Na2PaUO6 (space group P21/c) / r2SCAN / net magnetic moment μ 0.10 μB/atom
KTe2Zr (space group #160) / r²SCAN+rVV10 / calculated energy band gap 0.00 eV
Ag5Au4Sn (space group #2) / r2SCAN / ρλ along the worst axis 15.1 ×10⁻¹⁶ Ω m²
Ge10Ir4Tm5 (space group #127), 193Ir Mössbauer spectrum / r2SCAN / δ(Ir) relative to metallic Ir -0.03 mm/s
ordered ScSb0.75As0.25 (space group #65) / r2SCAN / calculated E_gap with SO coupling 0.00 eV
Br8Tb5 (space group #12) / r²SCAN+rVV10 / bulk modulus B0 26 GPa
CF2ScY (space group #156) / r²SCAN shifted to the HSE06 gap / ordinary refractive index at 589 nm 3.12 / c-axis refractive index at 589 nm 2.52
FeLa2O7Sb (space group #74) / r²SCAN+U / conduction-band density-of-states effective mass 1.7 mₑ / NC (300 K) 5.4e+19 cm⁻³ / energy offset of the next same-spin conduction band 0.27 eV / hole effective mass 3.2 mₑ / effective hole mass for density of states calculations 6.5 mₑ / effective density of states in the valence band at 300 K 4.1e+20 cm⁻³